Calculated properties

Task: estimate the DFT-PBEsol result for polar Pca2₁ orthorhombic HfO2 ((111)-oriented layer strained biaxially by -1%, whole-crystal polarization flip in which oxygen goes through the planes of metal atoms, by way of Pbcm) (remark: the same calculation in r2SCAN+rVV10 missed its lab check; real films switch at far lower fields).
Answer: intrinsic switching field from the maximum slope of the energy path, forward 17.7 MV/cm and homogeneous-switching coercive field from the path's steepest slope, backward 17.7 MV/cm

Task: estimate the LAK + Boltzmann transport with a constant mean free path result for YAg (Pm-3m) (structure optimized with r2SCAN) (remark: not checked against measurements).
Answer: relative resistivity change in a transverse magnetic field (orbital effect, averaged over three axes, B times mean free path of 100 T nm) 0.64 %, relative resistivity change in a transverse magnetic field (orbital effect, averaged over three axes, B times mean free path of 1000 T nm) 19 %, three-axis-averaged longitudinal orbital magnetoresistance at Bλ = 100 T·nm 0.22 % and three-axis-averaged longitudinal orbital magnetoresistance at Bλ = 1000 T·nm 4.1 %

Q: What does rev-vdW-DF2 give for an ordered monolayer of the amine C8H19N (R-NH2 → RNH2*, R = octyl) on clean TiN(100) surface (molecular coverage 3.74 nm⁻², 1 per periodic cell) (remark: this kind of calculation missed its lab check; such tilts were far too large)?
A: The tilt angle of the tails relative to the surface normal is 54 degrees.

Task: estimate the DFT-PBEsol result for an Ni(111) substrate with a pseudomorphic Cu coating (remark: the same calculation in r2SCAN+rVV10 missed its lab check on wetting; the program warned about an electronic state).
Answer: energy change per atom on transferring metal from its unstrained bulk to monolayer 2 -0.01 eV and energy change per atom on transferring metal from its unstrained bulk to monolayer 3 0.02 eV

Task: estimate the PBEsol on HSE06 geometries result for substitutional N on the C site adjacent to a C vacancy (N_{C}–V_{C}) in 4H-silicon carbide (4H crystal, complex on hexagonal (h) and cubic (k) carbon sites, Q = 0, electron spin 1/2, roughly Cs geometry).
Answer: total spin population on the C atoms 0.37 electrons, total spin population on the N atoms 0.00 electrons and total spin population on the Si atoms 0.63 electrons

Task: estimate the HSE06 on r2SCAN+rVV10 geometries result for layered hexagonal Al0.75Sc0.25N doped with 12.5 cat% Lu, held flat (no applied stress, one SQS realization with cell contents Al30Sc12Lu6N48) (remark: not checked against measurements).
Answer: ΔE vs. wurtzite (B4) 96.8 meV per formula unit

Task: estimate the LAK on r2SCAN geometries result for Sn-substituted SiGe (F-43m, 0.926% Sn occupancy on the Si site, 2.2×10²⁰ cm⁻³) (ordered alloy, periodic dopants in charge state q = 0, undoped lattice parameters from r2SCAN, w/o SOC) (remark: not checked against measurements).
Answer: EV(doped) − EV(undoped) with the host cores aligned 0.011 eV, spectral weight retained by the valence band edge 99 %, Sn character of the VBM 1.1 %, conduction-band shift ΔEc relative to the undoped crystal, aligned at the host cores 0.000 eV, retained spectral weight at the conduction band minimum (CBM) 100 % and Sn character of the CBM 0.6 %

Q: What does r2SCAN+rVV10 give for an MFM capacitor at V = 0 (film: Pca21 Hf0.5Zr0.5O2 (001), both electrodes: Mo (110)) (8 cation planes thick, ordered alloy, bcc Mo strained to fit the film, abrupt single-domain model, polarization counted from cubic fluorite, with 1/2 H added for each outermost cation at its top interface, polarized toward the top interface, at the interface that the polarization points away from) (remark: not checked against measurements)?
A: The areal density of Zr(film)–Mo(electrode) contacts is 13.9 per nm², the minimum distance between Zr in the film and Mo in the electrode is 2.95 Å and the average Zr(film)–Mo(electrode) bond length is 3.41 Å.

Task: estimate the r2SCAN with half a core hole result for an O atom (neighbours Zn at 2.00 Å (which has 4 O), Ga at 2.01 Å (5 O), In at 2.06 Å (6 O), In at 2.26 Å (5 O)) in a-InGaZnO4 (cooling rate 270 K/ps) (quench 3, defect-free, rearranged to lower energy, 1 eV broadening, energies calibrated to expt. ZnO peak) (remark: not checked against measurements; a learned potential made the glass).
Answer: O K-edge XANES peak height (absolute cross section, peak 1 of 4) 0.87 Mb, oxygen K-edge photoabsorption cross section at peak 2 of 4 0.74 Mb, oxygen K-edge X-ray absorption cross section at peak 3 of 4 1.37 Mb and peak absorption cross section σ_peak at the oxygen K edge (4th peak out of 4) 0.47 Mb

Q: What does harmonic transition-state theory on RPBE//rev-vdW-DF2 give for the elementary step CH3CH2CH2* → CH3CH2CH* + H* on β-Mo2N(001) (Mo/N termination)?
A: The decadic logarithm of the forward rate coefficient in s⁻¹ at 200 °C is 5.4, the decadic logarithm of the forward rate coefficient in s⁻¹ at 300 °C is 6.7, the decadic logarithm of the forward rate coefficient in s⁻¹ at 400 °C is 7.6 and the log10 of the backward rate constant in site⁻¹ s⁻¹ at 300 °C and unit coverages is 6.5.

Task: estimate the transition-state theory on rev-vdW-DF2//r2SCAN+rVV10 result for SiH2Cl2 adsorbed on amorphous Al2O3 with 7.2 OH per nm² (1.11 nm² cell) (remark: not checked against measurements; includes a surface proton's move; one patch of a glass that a learned potential made; the slab has a lower form).
Answer: activation energy for molecular desorption from the Arrhenius equation at 250 °C 0.79 eV, log10 of the first-order rate constant for molecular desorption in s⁻¹ at 150 °C 8.0, log10 of the first-order rate constant for molecular desorption in s⁻¹ at 250 °C 9.8, log10 of the first-order rate constant for molecular desorption in s⁻¹ at 350 °C 11.1 and log10 of the first-order rate constant for molecular desorption in s⁻¹ at 450 °C 11.9

Task: estimate the PBEsol ΔSCF on r2SCAN+rVV10 geometries result for an Al atom (bonded to 3 C, and to O of the surface) of intact adsorbed AlMe3 on (101) surface of α-cristobalite SiO2 bearing 2.4 trimethylsiloxy and 2.4 OH groups per square nanometer (surface coverage 0.61 nm⁻²) (remark: not checked against measurements; one of several forms of this termination).
Answer: Al 2p3/2 CLS (ref. Al bonded to 3 C in TMAl gas) -2.19 eV

Q: What does rev-vdW-DF2 on r2SCAN+rVV10 geometries give for one CH4 molecule in amorphous organosilicate dielectric (SiCOH) containing one -CH3 group per silicon atom (simulated as Si22C22O33H66) (at the limiting aperture of a single model cell, centered 2.01 Å from the closest atom of the undeformed glass, with a nearest contact of 2.11 Å from diffusant H to network H) (remark: not checked against measurements; the glass is a bond-switching model; what the saddle joins is unconfirmed; a lower path may be missing; the top is approximate, as no saddle converged)?
A: The percolation barrier for permeation through the glass, measured from the free gas is 0.14 eV and the energy barrier for diffusion along the easiest path through the glass (highest point minus lowest-energy site) is 0.36 eV.

Task: estimate the scalar-relativistic r2SCAN result for an isolated pair of neutral Nb and Sb atoms (lowest electronic state found, positive if the Sb end is positive).
Answer: dipole moment at a separation of 0.35 Å -4.03 D, dipole moment at a separation of 0.4 Å -1.37 D, dipole moment at a separation of 0.45 Å -2.45 D, dipole moment at a separation of 0.5 Å -3.66 D, dipole moment at a separation of 0.6 Å -4.94 D and dipole moment at a separation of 0.7 Å -4.47 D

Task: estimate the DFT-r2SCAN result for an O vacancy (V_{O}) in periclase (magnesium oxide) (global-minimum configuration found for each charge state) (remark: not checked against measurements).
Answer: one third of the trace of the isotropic elastic dipole tensor, Tr(P)/3, in the +2 charge state with the Fermi energy at the valence-band edge (positive if the defect expands the lattice) 6.7 eV

Q: What does DFT-r2SCAN give for the O atom (of those within 4 Å) whose 1s level changes most at an O vacancy holding one H (charge +1) in amorphous In-Ga-Zn oxide (In:Ga:Zn = 2:1:3) (remark: such values missed their lab check; a learned potential made the glass)?
A: The ¹⁷O C_Q magnitude (mean of 6 sites) is 3.62 MHz, the smallest absolute ¹⁷O NQCC (C_Q) of 6 oxygen sites is 0.88 MHz, the highest absolute value of C_Q(¹⁷O) across 6 sites is 5.61 MHz and the standard deviation (1σ) of the magnitude of the ¹⁷O quadrupolar coupling constant C_Q over 6 sites is 1.84 MHz.

Q: What does r2SCAN+rVV10 give for the reaction C2H4(g) → C2H4* (addition to dangling bonds; one C atom bonds to each site) at the two atoms of one dimer (bare Si and bare Si) on otherwise Cl-covered Si(001)-2×1 (2.36 nm² cell) (remark: not checked against measurements)?
A: The binding energy of the reactant to the surface (negative if bound) is -1.00 eV and the ΔE_rxn (separated reactants → product) is -2.62 eV.

Q: What does PBE0-D3(BJ)//ωB97X-D3(BJ) give for the gas-phase dissociative ionization e⁻ + ReO2Cl2 → ReOCl2⁺ + O + 2 e⁻ (remark: not checked against measurements; a ground state's spin is unsure)?
A: The thermochemical threshold Eth(0 K) is 14.58 eV.

Task: estimate the HSE06-D3//r2SCAN+rVV10 result for EtOH adsorbed on diamond(100)-(2×1), with one H on each dimer atom (molecular adsorption, coverage 0.99 nm⁻²) (remark: not checked against measurements).
Answer: adsorption energy E_ads (negative = exothermic) -0.26 eV

Q: What does DFT-r2SCAN give for an In atom (bonded to 5 O and 1 H; to 5 O without the defect; 1.95 Å from the defect) at an O vacancy holding two H (charge 0; as two H on metals; the missing O was bonded to 3 In and 1 Zn; nearest metals In at 2.1 Å, In at 2.2 Å, Zn at 2.3 Å, In at 3.1 Å and In at 3.2 Å) in a-In–Ga–Zn–O with cation ratio In:Ga:Zn = 10:1:1 (remark: not checked against measurements; a learned potential made the glass; with the core hole its sign may differ)?
A: The initial-state In 1s core-level shift (CLS) from the mean In binding energy in the defect-free film is 0.22 eV and the ΔEB(In 1s, initial state) with respect to the same site in the defect-free cell is 0.40 eV.

Q: What does PBE0-D3(BJ)//ωB97X-D3(BJ) give for dissociative electron ionisation of an isolated PbOCl2 molecule into PbCl2⁺, atomic oxygen and 2 outgoing electrons (remark: not checked against measurements)?
A: The thermochemical threshold Eth(0 K) is 10.68 eV.

Task: estimate the r2SCAN with semicore states result for an O atom (bonded to 3 In and 1 Zn at 2.04 to 2.27 Å) in a-In–Ga–Zn–O with cation ratio In:Ga:Zn = 3:1:2 (pristine, quenched model 3) (remark: such values missed their lab check; a learned potential made the glass).
Answer: ¹⁷O QCC (C_Q) 2.24 MHz

Q: What does DFT-HSE06 give for substitutional O on the As site (O_{As}) in CuAu-ordered GaAlAs2 (ordered alloy) (remark: this method missed its lab check)?
A: The maximum stable charge state is 1 e and the lowest value of q among the stable charge states is -1 e.

Q: What does ωB97M(2)//PBE0-D3(BJ) give for the gas-phase reaction Ti(OiPr)4 + SiH4 → TiH(OiPr)3 + SiH3(OiPr) (remark: not checked against measurements)?
A: The enthalpy change of the reaction at 298 K is 70.4 kJ mol⁻¹.

Q: What does vdW-DF2 give for H2 on the bare rhodium (111) surface (molecular adsorption, coverage 1.01 nm⁻²) (remark: the same calculation in r2SCAN+rVV10 missed its lab check; partly dissociated, with a bond stretched by over 18%; at best metastable, as a reacted form is lower in r2SCAN+rVV10)?
A: The adsorption energy E_ads (negative = exothermic) is -0.12 eV.

Q: What does DFT-HSE06 give for C on O's site with added H near the interface of amorphous SiO2 on amorphous InGaZnO4 (model 2) (1.7 Å into the amorphous SiO2 from interface 1) (remark: one site in one model; the passivant doesn't stay bonded at the defect)?
A: The spin-only total magnetic moment of the supercell, charge state +4 is 1 μB and the maximum on-site spin moment from Hirshfeld partitioning, on Si, charge state +4 is 0.45 μB.

Task: estimate the LAK on r2SCAN geometries result for an O atom (bonded to 3 Ga at 1.82 to 1.94 Å) in amorphous Ga-Zn oxide (Ga:Zn = 5:1) (defect-free, quenched sample 2) (remark: such values missed their lab check; a learned potential made the glass).
Answer: ¹⁷O QCC (C_Q) 4.39 MHz

Q: What does DFT-r2SCAN give for the asymmetric 33.6° grain boundary (-2 -13 5)/(-3 -3 2) (Σ33) in bcc W?
A: The area-normalised excess volume is 0.30 Å and the d_min(W-W) is 2.54 Å.

Task: estimate the DFT (LDA) result for wurtzite GaN co-doped with Mg (4.17% of cation sites) and Nb (2.08% of cation sites) (zero stress, one Ga45Mg2NbN48 special quasirandom structure (SQS), single-domain) (remark: the same calculation in r2SCAN+rVV10 missed its lab check).
Answer: piezoelectric charge constant d33 3.2 pm/V, piezoelectric charge constant d31 -1.6 pm/V, piezoelectric charge constant d15 -3.5 pm/V and clamped-film piezoelectric coefficient d33,f along c 2.36 pm/V

Q: What does ωB97M-V//ωB97X-D3(BJ) give for the gas-phase dissociation MoCp2H → MoCp2 + H (remark: not checked against measurements)?
A: The BDE(0 K) is 2.61 eV.

Q: What does DFT-PBEsol give for Y on Co's site in hcp Co (P63/mmc)?
A: The local moment of the impurity atom is -0.2 μB and the change in total magnetic moment due to the defect is -4.1 μB.

Task: estimate the B3LYP-D4/C-PCM result for the aqueous reaction Si(OH)3-NH2 + F⁻ (Si–N cleavage, SiN_x cluster model) (2 extra explicit H2O, [etchant] = 1 M, associative pathway) (remark: this method missed its lab check; ωB97M-V's Si-N barriers are far below those from measured etch rates).
Answer: free energy difference at 25 °C between the two points that fix the ωB97M-V barrier (upper minus lower) 43.4 kJ mol⁻¹